According to PBE+D3, the (11-20) rhombohedral InAlS₃ surface [R3c] (12.6 Å film) has a CBM depth below vacuum of 5.0 eV. According to DFT (PBE), the (100) monoclinic Si₃C₂Ge surface [C2] (15.2 Å film) has a CBM depth below vacuum of 4.7 eV. According to PBEsol+D3, a 2D form of orthorhombic In₂Te₅ [Cmc2₁] (1 layer) has a CBM depth below vacuum of 3.9 eV. At the PBE0@PBE level, the (010) monoclinic Ga₃P₂As surface [Cm] (11.7 Å film) shows a CBM depth below vacuum of 3.6 eV. At the DFT (PBEsol) level, the (10-10) surface of wurtzite MgO [P63mc] (11.4 Å film) shows a CBM depth below vacuum of 2.6 eV. In the lab, MgO (Fm-3m) shows an electron affinity of 1 eV. At the r2SCAN+rVV10 level, a sheet of HfSn2S6 [R-3] (1 layer) shows a CBM depth below vacuum of 5.8 eV. According to DFT-LDA, the (0001) α-Ga₂O₃ surface (6.7 Å film) has a CBM depth below vacuum of 4.4 eV. Experiment gives Ga2O3 (C2/m) an electron affinity of 4 eV. At the TPSS level, the (010) orthorhombic Al₃P₂As surface [Imm2] (17.6 Å film) shows a CBM depth below vacuum of 4.5 eV. At the DFT-LDA level, a 2D form of monoclinic BiSb₃S₃Te₃ [Cm] (1 layer) (remark: doubtful) shows a CBM depth below vacuum of 4.7 eV. At the DFT (PBE) level, the (11-20) rhombohedral YInP₂ surface [R-3m] (8.0 Å film) shows a CBM depth below vacuum of 3.9 eV. According to DFT (PBEsol), the (110) surface of ZnCdTe2 [I-42d] (4.5 Å film) has a CBM depth below vacuum of 3.2 eV. At the DFT (r2SCAN) level, the (11-20) rhombohedral Mg₃ZnO₄ surface [R-3m] (4.5 Å film) shows a CBM depth below vacuum of 3.3 eV. At the PW91 level, the (10-10) hexagonal CdTe surface (16.1 Å film) shows a CBM depth below vacuum of 4.3 eV. In experiments on CdTe (cubic, F-43m), the electron affinity is 4.28 eV. At the HSE06@PBE level, a (110)-cut slab of HfSnS₄ (about 8 Å thick ({100} on the underlying cubic axes), with Se for the outermost S) shows a CBM depth below vacuum of 5.0 eV. According to HSEsol, Cr substituting for W in a sheet of WSSe (25% Cr) (remark: doubtful) has a CBM depth below vacuum of 3.9 eV. According to DFT (PBEsol), the (010) orthorhombic ZrO₂ surface [Pca2₁] (10.1 Å film) has a CBM depth below vacuum of 3.7 eV. In the lab, ZrO2 (phase not stated) shows an electron affinity of 2.07 eV.